DFT results

Crystal & Space group & System & Functional & Remark & Result \\
\hline
AlN (aluminum nitride) & - & manganese incorporated on the aluminum sublattice (MnAl), total magnetization (μB): 2 for q = +2, 3 for q = +1 & DD-r2SCAN & - & (+2/+1) charge transition level above the VBM 0.97 eV; (+2/+1) charge transition level below the CBM 5.68 eV \\
alpha-Al₂O₃ & - & tungsten incorporated on the aluminum sublattice (WAl), total magnetization (μB): 2 for q = +1, 3 for q = 0 & DD-r2SCAN & a lower state was found & (+1/0) charge transition level above the VBM 5.18 eV; (+1/0) charge transition level below the CBM 4.97 eV \\
cubic BAs & No. 216 & beryllium–carbon defect pair (BeB–CAs), lowest-energy structure taken separately for each charge & DD-r2SCAN & not checked against measurements & (0/−1) charge transition level above the VBM 0.13 eV; dε(0/-1)/dP, referenced to the VBM -4 meV/GPa; shift per unit pressure of the (0/-1) trap depth measured from the conduction band edge, EC − ET -2 meV/GPa \\
monoclinic As₂Se₃ & - & interstitial argon atom (Arᵢ) & r2SCAN+rVV10 with HSE06 band edges & the carriers may be the host's own; a lower state may be missing; the guest may have taken a host atom's site & (+2/0) charge transition level above the VBM 0.33 eV; (+2/0) charge transition level below the CBM 1.66 eV \\
α-quartz SiO2 & P3221 & N on O's site next to interstitial H, net spin 1 μB at charge -1 and 0 μB at charge -2, in a metastable form at charge -2 & DFT-r2SCAN & one charge is never the lowest (negative U); the pair isn't bound at some charges; this method missed its lab check & (−1/−2) charge transition level above the VBM 5.48 eV; (−1/−2) charge transition level below the CBM 1.12 eV \\
baddeleyite-type HfO₂ & - & carbon–silicon defect pair (CO–SiHf), 4-coordinate O site, mean O–Hf bond length 2.20 Å, spin-only moments 0 μB (charge +2) and 1 μB (charge +1), charge +2 in a higher-lying local minimum & DFT-r2SCAN & it has rearranged away from the named sites; one charge is never the lowest (negative U); this method missed its lab check & (+2/+1) charge transition level above the VBM 1.58 eV; (+2/+1) charge transition level below the CBM 3.01 eV \\
zinc-blende AlAs & F-43m & O on As's site next to Si on Al's site, in its lowest form at each charge & DFT-r2SCAN & the pair may not be bound; one charge would lose its carrier to a band; not checked against measurements & (+2/+1) charge transition level above the VBM -0.04 eV; dε(+2/+1)/dP, referenced to the VBM -104 meV/GPa; shift per unit pressure of the (+2/+1) trap depth measured from the conduction band edge, EC − ET 84 meV/GPa \\
an extra Ge atom in porous organosilicate glass (SiCOH) with two methyl groups to three Si & - & mean over cells' lowest sites & DFT-r2SCAN & not checked against measurements; the glass is a bond-switching model & (+2/+1) charge transition level above the VBM 1.57 eV; (+1/0) charge transition level above the VBM 1.66 eV \\
Al2SbAs & P-4m2 & Li on Al's site, an ordered alloy & DD-RSH-CAM & spin-orbit coupling matters here, and is left out & (0/−1) charge transition level above the VBM 0.46 eV; (0/−1) charge transition level below the CBM 0.96 eV; (−1/−2) charge transition level above the VBM 0.77 eV; (−1/−2) charge transition level below the CBM 0.65 eV \\
4H-SiC & - & arsenic–phosphorus defect pair (AsSi–PC), C_h–Si_k site pair, total magnetization 1 μ_B (q = +1) and 0 μ_B (q = 0) & DFT-r2SCAN & one charge is never the lowest (negative U); the same atoms are lower as another defect; this method missed its lab check & (+1/0) charge transition level above the VBM 2.07 eV; (+1/0) charge transition level below the CBM 0.54 eV \\
GaN (gallium nitride) & - & fluorine–manganese defect pair (FN–MnGa), lowest-energy structure taken separately for each charge & DFT-HSE06 & not checked against measurements & (+2/+1) charge transition level above the VBM 0.72 eV; dε(+2/+1)/dP, referenced to the VBM 7 meV/GPa; shift per unit pressure of the (+2/+1) trap depth measured from the conduction band edge, EC − ET 31 meV/GPa \\
rhombohedral AlLaO₃ & - & erbium incorporated on the aluminum sublattice (ErAl) & r2SCAN with HSE06 band edges + a polaron self-interaction correction & r2SCAN misplaces the host's 4f levels; the host's gap may be too narrow & (+1/0) charge transition level above the VBM 0.65 eV; (+1/0) charge transition level below the CBM 4.67 eV \\
ordered In₀.₅Al₀.₅P & No. 115 & interstitial tantalum atom (Taᵢ) & r2SCAN with HSE06 band edges & a lower state may be missing; spin-orbit coupling matters here, and is left out; less sure for a partly filled d or f shell; a charge may not be stable & (0/−1) charge transition level above the VBM 2.18 eV; (0/−1) charge transition level below the CBM 0.09 eV \\
ordered ZnSe₀.₂₅S₀.₇₅ & No. 215 & rhenium incorporated on the zinc sublattice (ReZn), ordered phase of the alloy & DFT-HSE06 & spin-orbit coupling matters here, and is left out; less sure for a partly filled d or f shell; the host's gap may be too narrow & (+2/+1) charge transition level above the VBM 0.68 eV; (+2/+1) charge transition level below the CBM 2.36 eV; (+1/0) charge transition level above the VBM 1.86 eV; (+1/0) charge transition level below the CBM 1.18 eV \\
interstitial Ru inside the layer in free-standing monolayer 2H-MoS2 & - & - & r2SCAN+rVV10+SOC & the same atoms are lower as another defect; such values missed their lab check & (+1/0) charge transition level above the VBM 0.22 eV; (+1/0) charge transition level below the CBM 1.51 eV; CTL (+1/0) w.r.t. vacuum -5.90 eV; (0/−1) charge transition level above the VBM 2.31 eV; (0/−1) charge transition level below the CBM -0.58 eV; CTL (0/-1) w.r.t. vacuum -3.81 eV \\
InGaZnO₄ (indium gallium zinc oxide) & No. 10 & nitrogen–zinc defect pair (NO–ZnGa), cation-ordered structure, O site coordinated by 2 Ga + 2 Zn, average distance 1.99 Å, total magnetic moment 2 μB for q = +2 and 1 μB for q = +1, metastable configuration for q = +2 & DD-r2SCAN & one charge is never the lowest (negative U) & (+2/+1) charge transition level above the VBM 1.74 eV; (+2/+1) charge transition level below the CBM 2.34 eV \\
cubic Y2O3 & Ia-3 & Ge on Y's site next to Hf on Y's site, in its lowest form at each charge & DD-r2SCAN & its two charges lie on unlike sites or axes; not checked against measurements & (0/−1) charge transition level above the VBM 5.45 eV; dε(0/-1)/dP, referenced to the VBM 27 meV/GPa; shift per unit pressure of the (0/-1) trap depth measured from the conduction band edge, EC − ET 2 meV/GPa \\
α-BeO & - & fluorine–vacancy defect pair (FO–VBe), lowest-energy structure taken separately for each charge & HSEsol & the spin is unsure; not checked against measurements & (+1/0) charge transition level above the VBM 1.14 eV; dε(+1/0)/dP, referenced to the VBM 1 meV/GPa; shift per unit pressure of the (+1/0) trap depth measured from the conduction band edge, EC − ET 48 meV/GPa \\
ordered Mg₀.₅Zn₀.₅O & No. 26 & nickel incorporated on the magnesium sublattice (NiMg), ordered phase of the alloy & DFT-HSE06 & less sure for a partly filled d or f shell; the host's gap may be too narrow; this method missed its lab check & (+1/0) charge transition level above the VBM 1.54 eV; (+1/0) charge transition level below the CBM 2.32 eV \\
ordered Ga₀.₈₇₅Al₀.₁₂₅As & No. 216 & tantalum incorporated on the gallium sublattice (TaGa), ordered compound, not a random alloy, Wyckoff site 4a, 4 × As at d_avg = 2.46 Å & DFT-HSE06 & spin-orbit coupling matters here, and is left out; less sure for a partly filled d or f shell & (+1/0) charge transition level above the VBM 0.62 eV; (+1/0) charge transition level below the CBM 0.86 eV \\
hafnon (HfSiO₄) & - & yttrium–hydrogen defect pair (Y_Hf–Hᵢ), lowest-energy structure taken separately for each charge & DD-r2SCAN & the pair may not be bound; not checked against measurements & (0/−2) charge transition level above the VBM 5.97 eV; dε(0/-2)/dP, referenced to the VBM 7 meV/GPa; shift per unit pressure of the (0/-2) trap depth measured from the conduction band edge, EC − ET 17 meV/GPa \\
bixbyite Sc₂O₃ & - & nitrogen–zirconium defect pair (NO–ZrSc), lowest-energy structure taken separately for each charge & DFT-HSE06 & not checked against measurements & (+1/0) charge transition level above the VBM 1.65 eV; dε(+1/0)/dP, referenced to the VBM -4 meV/GPa; shift per unit pressure of the (+1/0) trap depth measured from the conduction band edge, EC − ET 12 meV/GPa \\
ZnTe (zinc telluride) & - & iridium incorporated on the zinc sublattice (IrZn) & DD-RSH-CAM & spin-orbit coupling matters here, and is left out; less sure for a partly filled d or f shell & (+1/0) charge transition level above the VBM 0.35 eV; (+1/0) charge transition level below the CBM 2.46 eV; (0/−1) charge transition level above the VBM 1.55 eV; (0/−1) charge transition level below the CBM 1.26 eV \\
substitutional defect (NH₃)_S in an unsupported 2H-WS₂ monolayer & - & - & dielectric-dependent range-separated hybrid r2SCAN & the same atoms are lower as another defect; such values missed their lab check & (+1/0) charge transition level above the VBM 0.67 eV; (+1/0) charge transition level below the CBM 2.25 eV; CTL (+1/0) w.r.t. vacuum -5.76 eV; (0/−1) charge transition level above the VBM 2.32 eV; (0/−1) charge transition level below the CBM 0.61 eV; CTL (0/-1) w.r.t. vacuum -4.11 eV \\